Simulation summary

crystal	space group	case	functional	electron-phonon coupling λ in r2SCAN, with any correction for spin-orbit coupling
hcp Mg	P63/mmc	spin-orbit: if heavy	linear response in r²SCAN	0.23
orthorhombic PrMg2Rh	No. 63	-	linear response in r²SCAN	0.53
orthorhombic SrPd	No. 63	-	linear response in r²SCAN	0.11
trigonal Ni2In3	No. 164	-	linear response in r²SCAN	0.16
tetragonal LiZr3In4	No. 139	spin-orbit: if heavy	linear response in r²SCAN	0.28
monoclinic Ba7Cu5	No. 12	-	linear response in r²SCAN	0.51
Ca3TmRh8	R3m	-	linear response in r²SCAN	0.86
monoclinic Nd5AsS5	No. 12	-	linear response in r²SCAN	0.30
tetragonal SrNiSi3	No. 107	-	linear response in r²SCAN	0.43